[RPBE + defect scattering theory] Au [Fm-3m, #225], vanadium substitutional (remark: may not be converged with the cell's size; spin-orbit coupling would change it): residual resistivity in the dilute limit = 8.62 μΩ cm per at.%
[LAK on r2SCAN geometries] amorphous In-Ga-Zn-O (In:Ga:Zn = 1:3:6), O atom (bonded to 1 Ga and 3 Zn; 3.41 Å from the defect) at an O vacancy (charge 0; the missing O was bonded to 1 Ga and 3 Zn; nearest metals Zn at 1.4 Å, Zn at 1.6 Å, Zn at 2.0 Å, Ga at 2.5 Å and Zn at 2.9 Å) (remark: such values missed their lab check; a learned potential made the glass): quadrupole coupling C_Q of ¹⁷O = -2.08 MHz
[PBEsol ΔSCF on r2SCAN+rVV10 geometries] α-cristobalite SiO2(101) with 4.9 single silanols per nm², surface O atom (bonded to Si, and to Al of the adsorbate; 0.3 Å below the adsorbate-free surface's top heavy atom) beside reacted Al(NEt2)3 (turned into C12H31AlN3 (with H from the slab, on O)), coverage 0.61 per nm² (remark: its lab check passed, but had no case like this; other products may be lower): core-level O 1s binding energy (from the vacuum level of the adsorbate-free surface, calibrated to one measured line) = 536.86 eV, core-level O 1s binding-energy shift (relative to the substrate's own line) = -1.08 eV
[DFT-r2SCAN] 4H-SiC, v_Si-P_C associate, hexagonal (h) C site and quasicubic (k) Si site, spin moment 1 μB (q = -2) and 0 μB (q = -3), metastable at q = -3 (remark: the same atoms are lower as another defect): mass-weighted displacement ΔQ between the charge states (-2/-3) = 1.02 amu^½ Å, largest displacement of an atom between the charge states (-2/-3) = 0.12 Å